Task: estimate the ωB97M-V//ωB97X-D3(BJ) result for H + Al(CH3)3 → H2 + Al(CH2)(CH3)2 (abstraction, gas phase).
Answer: enthalpy change of the reaction at 298 K -20.5 kJ mol⁻¹, free enthalpy of reaction ΔrG at 100 °C and 1 bar -30.1 kJ mol⁻¹, free enthalpy of reaction ΔrG at 200 °C and 1 bar -33.2 kJ mol⁻¹, free enthalpy of reaction ΔrG at 300 °C and 1 bar -36.5 kJ mol⁻¹ and free enthalpy of reaction ΔrG at 400 °C and 1 bar -39.9 kJ mol⁻¹

Q: What does RPBE//PBE0-D3(BJ) give for the gas-phase reaction Al(MeCp)(CH3)2 → Al(MeCp) + C2H6 (remark: not checked against measurements)?
A: The reaction enthalpy ΔrH at T = 298 K is 20.3 kJ mol⁻¹.

Q: What does ωB97M-V//PBE0-D3(BJ) give for the gas-phase reaction Lu(OEt)3 → LuH(OEt)2 + MeCHO (remark: not checked against measurements)?
A: The reaction enthalpy ΔHr at T = 298 K is 224.7 kJ mol⁻¹, the ΔrG (298 K, 1 bar) is 177 kJ mol⁻¹, the ΔrG (500 K, 1 bar) is 142 kJ mol⁻¹ and the ΔrG (700 K, 1 bar) is 106 kJ mol⁻¹.

Task: estimate the ωB97M(2)//PBE0-D3(BJ) result for the gas-phase reaction Ga(OtBu)3 + H2S → Ga(OtBu)2(SH) + tBuOH (remark: not checked against measurements).
Answer: reaction enthalpy ΔHr at T = 298 K -22.5 kJ mol⁻¹

Q: What does PBE0-D3(BJ) give for the gas-phase reaction SiH2Cl2 → SiHCl2 + H (remark: not checked against measurements)?
A: The reaction enthalpy ΔrH at T = 298 K is 362.4 kJ mol⁻¹ and the reaction entropy at 298 K and 1 bar is 124 J/(mol K).

Task: estimate the PW6B95-D3(BJ)//ωB97X-D3(BJ) result for H + WOCl4 → HCl + WOCl3 (abstraction, gas phase) (remark: the same calculation in ωB97M-V missed its lab check on transition metals' reaction enthalpies; strong spin-orbit coupling is left out).
Answer: enthalpy change of the reaction at 298 K -142.5 kJ mol⁻¹

Q: What does CCSD(T)//PBE0-D3(BJ) give for the gas-phase reaction Rh(allyl)(chd) + NH3 → Rh(NH2)(chd) + propene (chd: 1,3-cyclohexadiene) (remark: not checked against measurements)?
A: The reaction enthalpy ΔHr at T = 298 K is 76.0 kJ mol⁻¹.

Q: What does r2SCAN-D4//PBE0-D3(BJ) give for the gas-phase reaction Ge(nPr)4 → GeH(nPr)3 + propene (remark: not checked against measurements)?
A: The reaction enthalpy ΔHr at T = 298 K is 106.9 kJ mol⁻¹.

Task: estimate the PBE0-D3(BJ) result for the gas-phase reaction Si(iBu)(OMe)3 → SiH(OMe)3 + Me2C=CH2 (remark: not checked against measurements).
Answer: reaction enthalpy ΔHr at T = 298 K 126.2 kJ mol⁻¹ and reaction entropy at 298 K and 1 bar 185 J/(mol K)

Q: What does r2SCAN-D4//PBE0-D3(BJ) give for the gas-phase reaction Cu(dmap)2 → CuH(dmap) + CH3N(CH3)CH2C(CH3)O (dmap: 1-dimethylamino-2-propoxide) (remark: not checked against measurements)?
A: The reaction enthalpy ΔrH at T = 298 K is 199.1 kJ mol⁻¹.

Q: What does r2SCAN-D4//ωB97X-D3(BJ) give for the protolysis reaction Al(CH3)2Cl(g) + HN(CH3)2(g) → Al(N(CH3)2)(CH3)2(g) + HCl(g)?
A: The enthalpy change of the reaction at 298 K is 74.8 kJ mol⁻¹.

Task: estimate the r2SCAN-D4//PBE0-D3(BJ) result for the gas-phase reaction ZnH(OSiMe3) → Zn + SiMe3(OH) (remark: not checked against measurements).
Answer: reaction enthalpy ΔHr at T = 298 K 69.5 kJ mol⁻¹

Task: estimate the r2SCAN-D4//ωB97X-D3(BJ) result for the gas-phase oxidative addition Rh(C2H4)(acac) + Si2H6 → Rh(C2H4)(SiH3)2(acac) (acac: acetylacetonate) (remark: the same calculation in ωB97M-V missed its lab check on transition metals' reaction enthalpies; the bond is only partly broken in the product).
Answer: enthalpy change of the reaction at 298 K -208.7 kJ mol⁻¹

Q: What does PBE0-D3(BJ)//ωB97X-D3(BJ) give for the gas-phase ligand-exchange reaction SiH2I2 + AlH3 → SiH3I + AlH2I (remark: not checked against measurements)?
A: The enthalpy change of the reaction at 298 K is -73.6 kJ mol⁻¹.

Task: estimate the ωB97M-V//PBE0-D3(BJ) result for the gas-phase reaction ZnH(vinyl) → Zn + C2H4 (remark: not checked against measurements).
Answer: reaction enthalpy ΔHr at T = 298 K -30.6 kJ mol⁻¹, ΔrG (298 K, 1 bar) -59 kJ mol⁻¹, ΔrG (500 K, 1 bar) -77 kJ mol⁻¹ and ΔrG (700 K, 1 bar) -95 kJ mol⁻¹

Task: estimate the PBE0-D3(BJ) result for the gas-phase reaction Zn(C2H5)F → ZnHF + C2H4 (remark: not checked against measurements).
Answer: reaction enthalpy ΔrH at T = 298 K 120.1 kJ mol⁻¹ and reaction entropy at 298 K and 1 bar 131 J/(mol K)